With PBEsol, we obtain for a two-dimensional crystal of InSe an electron affinity χ of 3.71 eV.